Simulation summary

Formula & Symmetry & System & Functional & Remark & Result \\
\hline
Sc6AlN7 & R-3m & - & PET-OMat-S (machine-learned potential) & - & bulk modulus K 199 GPa \\
lanthanum yttrium oxide & R-3 & - & PBEsol & - & calculated band gap E_g 3.95 eV \\
Ni2CuAl2 & P3m1 & (11-20) face, slab thickness = 7.9 Å & r²SCAN+rVV10 & - & N(E) within ~0.2 eV of E_F 0.519 states/eV per atom \\
Ta3MoS7Se & R3m & - & HSEsol & - & N(E) within ~0.4 eV of E_F 0.435 states/eV per atom \\
Zr3Sn & - & (001) film, about 10 Å thick, with Pb for the outermost Sn & PBEsol & - & mean nearest-neighbour (NN) spacing 2.977 Å; geometric thickness (center to center of the outermost atoms) 8.422 Å; substituent–host NN distance in the slab 3.065 Å \\
Ti2MoPd & Fm-3m & (110) face, slab thickness = 11.0 Å & r2SCAN & - & work function Φ 4.44 eV \\
matlockite-type BaFCl & - & (100) face, slab thickness = 4.4 Å & r2SCAN & - & ionization potential 7.50 eV \\
Mg2LaAg & F-43m & - & r2SCAN & - & N(E) within ~0.4 eV of E_F 0.582 states/eV per atom \\
Be2Nd2SiO7 & P-42_1m & (100) face, slab thickness = 3.7 Å & HISS & - & total magnetic moment per atom 0.50 Bohr magnetons per atom \\
Hf3Ti3GeSi2 & P31m & - & optB88-vdW & - & N(E) within ~0.4 eV of E_F 0.716 states/eV per atom \\
scandium monoxide & R-3m & (11-20) face, slab thickness = 6.6 Å & N12 & doubtful: it includes the strain energy of another functional's geometry & surface energy 1.04 J m⁻² \\
MoCrC & P3m1 & (11-20) face, slab thickness = 5.9 Å & PBEsol & - & mean nearest-neighbour (NN) spacing 1.948 Å; height difference between the highest and lowest nuclei in the film 4.523 Å; shortest interatomic distance 1.873 Å \\